a-In-Ga-O (cation ratio In:Ga = 1:5), O atom (bonded to 3 Ga; 2.78 Å from the defect) at an O vacancy holding one H (charge -1; as H on metal; the missing O was bonded to 1 In and 2 Ga; nearest metals Ga at 1.7 Å, In at 1.8 Å, Ga at 2.2 Å, Ga at 3.2 Å and Ga at 3.3 Å) by r²SCAN (remark: not checked against measurements; a learned potential made the glass; metals trap two of the electrons, and in HSE06 such forms are almost never as stable as charge +1; without the cell's charged background, about 0.2 eV higher per unit of positive charge; with the core hole its sign may differ) => ΔEB(O 1s, initial state) with respect to the pristine-film O average -0.05 eV, initial-state O 1s core-level shift (CLS) from the same atom's binding energy in the pristine structure 0.09 eV
amorphous In-Zn oxide (In:Zn = 2:1), O atom (bonded to 3 In and 1 Zn; 3.89 Å from the defect) at an O vacancy holding one H (charge +1; as H on metal; the missing O was bonded to 4 In; nearest metals In at 1.9 Å, In at 2.1 Å, In at 2.4 Å, In at 2.6 Å and In at 3.3 Å) by r²SCAN (remark: not checked against measurements; a learned potential made the glass; without the cell's charged background, about 0.2 eV higher per unit of positive charge; with the core hole its sign may differ) => ΔEB(O 1s, initial state) with respect to the pristine-film O average -0.11 eV, initial-state O 1s core-level shift (CLS) from the same atom's binding energy in the pristine structure -0.05 eV
a-Ga-Zn-O (cation ratio Ga:Zn = 5:1), O atom (bonded to 3 Ga; 2.71 Å from the defect) at an O vacancy (charge +2; the missing O was bonded to 3 Ga; nearest metals Ga at 1.9 Å, Ga at 2.2 Å, Ga at 2.3 Å, Ga at 3.0 Å and Ga at 3.5 Å) by r²SCAN (remark: not checked against measurements; a learned potential made the glass; without the cell's charged background, about 0.2 eV higher per unit of positive charge; with the core hole its sign may differ) => ΔEB(O 1s, initial state) with respect to the pristine-film O average -0.06 eV, initial-state O 1s core-level shift (CLS) from the same atom's binding energy in the pristine structure 0.10 eV
a-Ga-Zn-O (cation ratio Ga:Zn = 2:1), O atom (bonded to 3 Ga; to 3 Ga and 1 Zn without the defect; 3.50 Å from the defect) at an O vacancy (charge +2; the missing O was bonded to 3 Ga; nearest metals Ga at 2.5 Å, Ga at 3.3 Å, Zn at 3.3 Å, Zn at 3.4 Å and Ga at 3.5 Å) by r²SCAN (remark: not checked against measurements; a learned potential made the glass; includes a lasting rearrangement of the glass; without the cell's charged background, about 0.2 eV higher per unit of positive charge; with the core hole its sign may differ) => ΔEB(O 1s, initial state) with respect to the pristine-film O average -0.71 eV, initial-state O 1s core-level shift (CLS) from the same atom's binding energy in the pristine structure -0.21 eV
a-In-Zn-O (cation ratio In:Zn = 1:2), O atom (bonded to 2 In and 2 Zn; 3.92 Å from the defect) at an O vacancy (charge 0; the missing O was bonded to 5 Zn; nearest metals Zn at 1.7 Å, Zn at 1.8 Å, Zn at 2.0 Å, Zn at 2.1 Å and Zn at 2.5 Å) by r²SCAN (remark: not checked against measurements; a learned potential made the glass; it may ionize in a larger cell; with the core hole its sign may differ) => ΔEB(O 1s, initial state) with respect to the pristine-film O average 0.04 eV, initial-state O 1s core-level shift (CLS) from the same atom's binding energy in the pristine structure -0.20 eV
amorphous In-Ga-Zn oxide (In:Ga:Zn = 10:1:1), O atom (bonded to 4 In; 2.84 Å from the defect) at interstitial H (charge -1; as a hydroxyl; nearest metals In at 2.6 Å, In at 2.6 Å, In at 2.8 Å, In at 2.9 Å and Zn at 2.9 Å) by r²SCAN (remark: not checked against measurements; a learned potential made the glass; metals trap two of the electrons, and in HSE06 such forms are almost never as stable as charge +1; includes a lasting rearrangement of the glass; without the cell's charged background, about 0.2 eV higher per unit of positive charge; with the core hole its sign may differ) => ΔEB(O 1s, initial state) with respect to the pristine-film O average -0.25 eV, initial-state O 1s core-level shift (CLS) from the same atom's binding energy in the pristine structure -0.48 eV
amorphous Ga2O3, O atom (bonded to 3 Ga; 2.82 Å from the defect) at interstitial H (charge -1; as a hydroxyl; nearest metals Ga at 2.5 Å, Ga at 2.5 Å, Ga at 2.7 Å, Ga at 3.2 Å and Ga at 3.2 Å) by r²SCAN (remark: not checked against measurements; a learned potential made the glass; metals trap two of the electrons; without the cell's charged background, about 0.2 eV higher per unit of positive charge; with the core hole its sign may differ) => ΔEB(O 1s, initial state) with respect to the pristine-film O average 0.20 eV, initial-state O 1s core-level shift (CLS) from the same atom's binding energy in the pristine structure -0.22 eV
amorphous In-Ga-Zn-O (In:Ga:Zn = 3:1:1), O atom (bonded to 1 In, 1 Ga and 1 Zn; 3.79 Å from the defect) at an O vacancy with one H 2.8 Å away (charge -1; as H on metal; the missing O was bonded to 3 In; the metals nearest to the vacant site are In at 1.6 Å, In at 1.8 Å, In at 2.3 Å, In at 3.2 Å and Ga at 3.6 Å) by r²SCAN (remark: not checked against measurements; a learned potential made the glass; it may ionize in a larger cell; metals trap two of the electrons, and in HSE06 such forms are almost never as stable as charge +1; without the cell's charged background, about 0.2 eV higher per unit of positive charge; with the core hole its sign may differ) => ΔEB(O 1s, initial state) with respect to the pristine-film O average -0.07 eV, initial-state O 1s core-level shift (CLS) from the same atom's binding energy in the pristine structure -0.31 eV
a-Ga-Zn-O (cation ratio Ga:Zn = 1:1), O atom (bonded to 2 Ga and 1 Zn; 2.87 Å from the defect) at an O vacancy (charge +2; the missing O was bonded to 2 Ga and 1 Zn; nearest metals Ga at 3.0 Å, Zn at 3.0 Å, Ga at 3.0 Å, Ga at 3.0 Å and Ga at 3.7 Å) by r²SCAN (remark: not checked against measurements; a learned potential made the glass; includes a lasting rearrangement of the glass; without the cell's charged background, about 0.2 eV higher per unit of positive charge; with the core hole its sign may differ) => ΔEB(O 1s, initial state) with respect to the pristine-film O average -0.20 eV, initial-state O 1s core-level shift (CLS) from the same atom's binding energy in the pristine structure 0.07 eV
amorphous In-Ga-Zn oxide (In:Ga:Zn = 1:2:1), O atom (neighbours Ga at 1.83 Å (which has 4 O), Ga at 1.90 Å (5 O), Zn at 2.02 Å (3 O); 3.66 Å from the defect) at an O vacancy holding one H (charge -1; as H on metal; the missing O was bonded to 1 In, 1 Ga and 1 Zn; nearest metals Ga at 1.8 Å, Zn at 2.1 Å, In at 2.6 Å, Zn at 3.0 Å and Ga at 3.2 Å) by r²SCAN (remark: not checked against measurements; a learned potential made the glass; it may ionize in a larger cell; metals trap two of the electrons, and in HSE06 such forms are almost never as stable as charge +1; without the cell's charged background, about 0.2 eV higher per unit of positive charge; with the core hole its sign may differ) => ΔEB(O 1s, initial state) with respect to the pristine-film O average -0.78 eV, initial-state O 1s core-level shift (CLS) from the same atom's binding energy in the pristine structure -0.76 eV
amorphous Ga-Zn oxide (Ga:Zn = 1:5), O atom (bonded to 4 Zn; 3.18 Å from the defect) at an O vacancy holding two H (charge +2; as one H on metal and a hydroxyl; the missing O was bonded to 2 Ga and 1 Zn; nearest metals Ga at 1.7 Å, Zn at 2.0 Å, Ga at 2.9 Å, Zn at 3.0 Å and Ga at 3.3 Å) by r²SCAN (remark: not checked against measurements; a learned potential made the glass; without the cell's charged background, about 0.2 eV higher per unit of positive charge; with the core hole its sign may differ) => ΔEB(O 1s, initial state) with respect to the pristine-film O average 0.45 eV, initial-state O 1s core-level shift (CLS) from the same atom's binding energy in the pristine structure 0.16 eV
amorphous In-Ga-Zn-O (In:Ga:Zn = 1:4:1), O atom (bonded to 3 Ga and 1 Zn; 2.35 Å from the defect) at interstitial H (charge -1; as H on metal; nearest metals In at 1.8 Å, Ga at 2.2 Å, Ga at 2.5 Å, Ga at 2.7 Å and In at 2.8 Å) by r²SCAN (remark: not checked against measurements; a learned potential made the glass; usually not the lowest form at this charge; includes a lasting rearrangement of the glass; without the cell's charged background, about 0.2 eV higher per unit of positive charge; with the core hole its sign may differ) => ΔEB(O 1s, initial state) with respect to the pristine-film O average 0.32 eV, initial-state O 1s core-level shift (CLS) from the same atom's binding energy in the pristine structure 0.20 eV
a-In-Zn-O (cation ratio In:Zn = 1:1), O atom (bonded to 3 In and 1 Zn; 3.58 Å from the defect) at an O vacancy with one H 2.3 Å away (charge -1; as H on metal; the missing O was bonded to 1 In and 3 Zn; the metals nearest to the vacant site are In at 1.5 Å, Zn at 1.7 Å, Zn at 1.9 Å, Zn at 2.4 Å and Zn at 3.4 Å) by r²SCAN (remark: not checked against measurements; a learned potential made the glass; it may ionize in a larger cell; metals trap two of the electrons, and in HSE06 such forms are almost never as stable as charge +1; without the cell's charged background, about 0.2 eV higher per unit of positive charge; with the core hole its sign may differ) => ΔEB(O 1s, initial state) with respect to the pristine-film O average 0.26 eV, initial-state O 1s core-level shift (CLS) from the same atom's binding energy in the pristine structure 0.44 eV
amorphous In-Ga-Zn-O (In:Ga:Zn = 2:3:1), O atom (bonded to 1 In, 2 Ga and 1 Zn; 2.55 Å from the defect) at an O vacancy (charge 0; the missing O was bonded to 1 In and 2 Ga; nearest metals Ga at 1.5 Å, In at 1.9 Å, Ga at 2.4 Å, Ga at 3.3 Å and Ga at 3.7 Å) by r²SCAN (remark: not checked against measurements; a learned potential made the glass; with the core hole its sign may differ) => ΔEB(O 1s, initial state) with respect to the pristine-film O average 0.71 eV, initial-state O 1s core-level shift (CLS) from the same atom's binding energy in the pristine structure 0.08 eV
amorphous In-Ga-Zn-O (In:Ga:Zn = 2:1:2), O atom (bonded to 1 In, 1 Ga and 2 Zn; 3.36 Å from the defect) at an O vacancy holding one H (charge +1; as H on metal; the missing O was bonded to 2 In and 1 Zn; nearest metals In at 2.1 Å, Zn at 2.5 Å, Zn at 2.6 Å, In at 2.7 Å and Zn at 3.2 Å) by r²SCAN (remark: not checked against measurements; a learned potential made the glass; without the cell's charged background, about 0.2 eV higher per unit of positive charge; with the core hole its sign may differ) => ΔEB(O 1s, initial state) with respect to the pristine-film O average 0.38 eV, initial-state O 1s core-level shift (CLS) from the same atom's binding energy in the pristine structure -0.03 eV
amorphous In-Ga-Zn-O (In:Ga:Zn = 1:1:2), O atom (bonded to 3 In and 1 Zn; 3.55 Å from the defect) at an O vacancy with one H 3.7 Å away (charge -1; as H on metal; the missing O was bonded to 2 Ga and 1 Zn; the metals nearest to the vacant site are Zn at 1.4 Å, In at 1.9 Å, Zn at 2.3 Å, Ga at 3.0 Å and Zn at 3.3 Å) by r²SCAN (remark: not checked against measurements; a learned potential made the glass; metals trap two of the electrons, and in HSE06 such forms are almost never as stable as charge +1; without the cell's charged background, about 0.2 eV higher per unit of positive charge; with the core hole its sign may differ) => ΔEB(O 1s, initial state) with respect to the pristine-film O average -0.32 eV, initial-state O 1s core-level shift (CLS) from the same atom's binding energy in the pristine structure -0.36 eV
a-In-Ga-O (cation ratio In:Ga = 2:1), O atom (of a hydroxyl; neighbours Ga at 1.93 Å (which has 5 O), In at 2.21 Å (6 O), Ga at 2.34 Å (5 O); H at 0.983 Å; 0.98 Å from the defect) at interstitial H (charge +1; as a hydroxyl; nearest metals Ga at 2.4 Å, In at 2.6 Å, Ga at 2.8 Å, Ga at 2.9 Å and In at 3.0 Å) by r²SCAN (remark: not checked against measurements; a learned potential made the glass; without the cell's charged background, about 0.2 eV higher per unit of positive charge; with the core hole its sign may differ) => ΔEB(O 1s, initial state) with respect to the pristine-film O average 0.69 eV, initial-state O 1s core-level shift (CLS) from the same atom's binding energy in the pristine structure 1.03 eV
amorphous In-Ga-Zn-O (In:Ga:Zn = 3:2:1), O atom (bonded to 3 Ga; 2.68 Å from the defect) at an O vacancy with one H 6.8 Å away (charge +1; as H on metal; the missing O was bonded to 2 In, 1 Ga and 1 Zn; the metals nearest to the vacant site are Zn at 1.9 Å, In at 1.9 Å, Ga at 2.3 Å, In at 2.5 Å and In at 3.4 Å) by r²SCAN (remark: not checked against measurements; a learned potential made the glass; includes a lasting rearrangement of the glass; without the cell's charged background, about 0.2 eV higher per unit of positive charge; with the core hole its sign may differ) => ΔEB(O 1s, initial state) with respect to the pristine-film O average 0.55 eV, initial-state O 1s core-level shift (CLS) from the same atom's binding energy in the pristine structure 0.13 eV
amorphous-phase In2O3, O atom (bonded to 3 In; 2.50 Å from the defect) at interstitial H (charge -1; as H on metal; nearest metals In at 1.8 Å, In at 2.0 Å, In at 3.1 Å, In at 3.2 Å and In at 3.2 Å) by r²SCAN (remark: not checked against measurements; a learned potential made the glass; usually not the lowest form at this charge; without the cell's charged background, about 0.2 eV higher per unit of positive charge; with the core hole its sign may differ) => ΔEB(O 1s, initial state) with respect to the pristine-film O average -0.25 eV, initial-state O 1s core-level shift (CLS) from the same atom's binding energy in the pristine structure -0.60 eV
amorphous In-Ga-Zn oxide (In:Ga:Zn = 3:1:2), O atom (bonded to 3 In and 1 Ga; 3.83 Å from the defect) at an O vacancy holding two H (charge 0; as two H on metals; the missing O was bonded to 1 In and 2 Zn; nearest metals Zn at 2.0 Å, In at 2.0 Å, Zn at 2.3 Å, In at 3.2 Å and Ga at 3.5 Å) by r²SCAN (remark: not checked against measurements; a learned potential made the glass; with the core hole its sign may differ) => ΔEB(O 1s, initial state) with respect to the pristine-film O average 0.02 eV, initial-state O 1s core-level shift (CLS) from the same atom's binding energy in the pristine structure 0.06 eV
amorphous InGaZnO4 (cooled at 3 K/ps), O atom (bonded to 1 In, 1 Ga and 1 Zn; 2.73 Å from the defect) at an O vacancy holding one H (charge -1; as H on metal; the missing O was bonded to 1 In, 1 Ga and 2 Zn; nearest metals Zn at 1.3 Å, Ga at 1.9 Å, Zn at 1.9 Å, In at 2.6 Å and Ga at 3.2 Å) by r²SCAN (remark: not checked against measurements; a learned potential made the glass; it may ionize in a larger cell; metals trap two of the electrons, and in HSE06 such forms are almost never as stable as charge +1; without the cell's charged background, about 0.2 eV higher per unit of positive charge; with the core hole its sign may differ) => ΔEB(O 1s, initial state) with respect to the pristine-film O average -0.50 eV, initial-state O 1s core-level shift (CLS) from the same atom's binding energy in the pristine structure -0.22 eV
amorphous In-Ga-Zn-O (In:Ga:Zn = 2:1:3), O atom (bonded to 1 In, 2 Ga and 1 Zn; 3.05 Å from the defect) at an O vacancy (charge 0; the missing O was bonded to 3 In; nearest metals In at 1.9 Å, In at 2.0 Å, In at 2.6 Å, Ga at 2.7 Å and Ga at 3.2 Å) by r²SCAN (remark: not checked against measurements; a learned potential made the glass; with the core hole its sign may differ) => ΔEB(O 1s, initial state) with respect to the pristine-film O average 0.42 eV, initial-state O 1s core-level shift (CLS) from the same atom's binding energy in the pristine structure 0.12 eV
amorphous In-Ga-Zn-O (In:Ga:Zn = 2:1:1), O atom (bonded to 3 In and 1 Ga; 3.88 Å from the defect) at interstitial H (charge +1; as a hydroxyl; nearest metals In at 2.5 Å, In at 2.5 Å, Ga at 2.5 Å, Ga at 2.5 Å and In at 2.9 Å) by r²SCAN (remark: not checked against measurements; a learned potential made the glass; without the cell's charged background, about 0.2 eV higher per unit of positive charge; with the core hole its sign may differ) => ΔEB(O 1s, initial state) with respect to the pristine-film O average 0.32 eV, initial-state O 1s core-level shift (CLS) from the same atom's binding energy in the pristine structure 0.19 eV
a-In-Ga-O (cation ratio In:Ga = 1:1), O atom (bonded to 2 In and 2 Ga; 3.25 Å from the defect) at interstitial H (charge +1; as a hydroxyl; nearest metals Ga at 2.3 Å, Ga at 2.5 Å, In at 2.7 Å, In at 2.8 Å and Ga at 3.3 Å) by r²SCAN (remark: not checked against measurements; a learned potential made the glass; includes a lasting rearrangement of the glass; without the cell's charged background, about 0.2 eV higher per unit of positive charge; with the core hole its sign may differ) => ΔEB(O 1s, initial state) with respect to the pristine-film O average 0.20 eV, initial-state O 1s core-level shift (CLS) from the same atom's binding energy in the pristine structure -0.11 eV
a-In-Ga-O (cation ratio In:Ga = 1:2), O atom (bonded to 3 Ga; 2.71 Å from the defect) at interstitial H (charge +1; as a hydroxyl; nearest metals Ga at 2.4 Å, Ga at 2.5 Å, In at 2.6 Å, Ga at 2.9 Å and In at 3.3 Å) by r²SCAN (remark: not checked against measurements; a learned potential made the glass; includes a lasting rearrangement of the glass; without the cell's charged background, about 0.2 eV higher per unit of positive charge; with the core hole its sign may differ) => ΔEB(O 1s, initial state) with respect to the pristine-film O average 0.03 eV, initial-state O 1s core-level shift (CLS) from the same atom's binding energy in the pristine structure -0.04 eV
a-In-Ga-O (cation ratio In:Ga = 3:1), O atom (bonded to 3 In; 3.36 Å from the defect) at an O vacancy (charge 0; the missing O was bonded to 3 In; nearest metals In at 1.6 Å, In at 2.2 Å, In at 2.6 Å, In at 2.8 Å and Ga at 3.0 Å) by r²SCAN (remark: not checked against measurements; a learned potential made the glass; with the core hole its sign may differ) => ΔEB(O 1s, initial state) with respect to the pristine-film O average -0.15 eV, initial-state O 1s core-level shift (CLS) from the same atom's binding energy in the pristine structure 0.17 eV
a-Ga-Zn-O (cation ratio Ga:Zn = 1:2), O atom (bonded to 2 Ga and 2 Zn; 3.63 Å from the defect) at an O vacancy holding one H (charge -1; as H on metal; the missing O was bonded to 1 Ga and 2 Zn; nearest metals Zn at 1.5 Å, Ga at 1.6 Å, Zn at 1.9 Å, Ga at 3.2 Å and Zn at 3.2 Å) by r²SCAN (remark: not checked against measurements; a learned potential made the glass; metals trap two of the electrons, and in HSE06 such forms are almost never as stable as charge +1; without the cell's charged background, about 0.2 eV higher per unit of positive charge; with the core hole its sign may differ) => ΔEB(O 1s, initial state) with respect to the pristine-film O average 0.04 eV, initial-state O 1s core-level shift (CLS) from the same atom's binding energy in the pristine structure -0.03 eV
amorphous In-Ga-Zn-O (In:Ga:Zn = 4:1:1), O atom (bonded to 2 In and 2 Zn; 3.13 Å from the defect) at interstitial H (charge -1; as a hydroxyl; nearest metals In at 2.6 Å, In at 2.7 Å, In at 2.8 Å, Zn at 3.2 Å and In at 3.2 Å) by r²SCAN (remark: not checked against measurements; a learned potential made the glass; it may ionize in a larger cell; metals trap two of the electrons, and in HSE06 such forms are almost never as stable as charge +1; without the cell's charged background, about 0.2 eV higher per unit of positive charge; with the core hole its sign may differ) => ΔEB(O 1s, initial state) with respect to the pristine-film O average 0.27 eV, initial-state O 1s core-level shift (CLS) from the same atom's binding energy in the pristine structure 0.09 eV
a-In-Zn-O (cation ratio In:Zn = 1:5), O atom (bonded to 2 In and 2 Zn; 3.75 Å from the defect) at interstitial H (charge +1; as a hydroxyl; nearest metals Zn at 2.4 Å, Zn at 2.5 Å, Zn at 2.5 Å, Zn at 2.6 Å and In at 2.7 Å) by r²SCAN (remark: not checked against measurements; a learned potential made the glass; without the cell's charged background, about 0.2 eV higher per unit of positive charge; with the core hole its sign may differ) => ΔEB(O 1s, initial state) with respect to the pristine-film O average 0.01 eV, initial-state O 1s core-level shift (CLS) from the same atom's binding energy in the pristine structure -0.03 eV
amorphous In-Ga-Zn-O (In:Ga:Zn = 1:3:2), O atom (bonded to 2 Ga and 1 Zn; 3.37 Å from the defect) at interstitial H (charge +1; as a hydroxyl; nearest metals Zn at 2.3 Å, In at 2.6 Å, Ga at 2.8 Å, Zn at 2.9 Å and Ga at 2.9 Å) by r²SCAN (remark: not checked against measurements; a learned potential made the glass; includes a lasting rearrangement of the glass; without the cell's charged background, about 0.2 eV higher per unit of positive charge; with the core hole its sign may differ) => ΔEB(O 1s, initial state) with respect to the pristine-film O average -0.48 eV, initial-state O 1s core-level shift (CLS) from the same atom's binding energy in the pristine structure -0.16 eV
amorphous In-Zn oxide (In:Zn = 1:3), O atom (bonded to 3 In; 3.46 Å from the defect) at an O vacancy (charge 0; the missing O was bonded to 3 In and 1 Zn; nearest metals In at 1.8 Å, In at 2.0 Å, Zn at 2.5 Å, In at 2.7 Å and In at 3.5 Å) by r²SCAN (remark: not checked against measurements; a learned potential made the glass; it may ionize in a larger cell; with the core hole its sign may differ) => ΔEB(O 1s, initial state) with respect to the pristine-film O average -0.48 eV, initial-state O 1s core-level shift (CLS) from the same atom's binding energy in the pristine structure 0.04 eV
amorphous In-Ga-Zn-O (In:Ga:Zn = 1:3:6), O atom (bonded to 2 In and 1 Zn; 2.59 Å from the defect) at an O vacancy with one H 2.4 Å away (charge -1; as H on metal; the missing O was bonded to 2 In, 1 Ga and 1 Zn; the metals nearest to the vacant site are In at 1.7 Å, Ga at 1.9 Å, Zn at 2.3 Å, In at 2.6 Å and Zn at 3.4 Å) by r²SCAN (remark: not checked against measurements; a learned potential made the glass; it may ionize in a larger cell; metals trap two of the electrons, and in HSE06 such forms are almost never as stable as charge +1; without the cell's charged background, about 0.2 eV higher per unit of positive charge; with the core hole its sign may differ) => ΔEB(O 1s, initial state) with respect to the pristine-film O average -0.44 eV, initial-state O 1s core-level shift (CLS) from the same atom's binding energy in the pristine structure -0.10 eV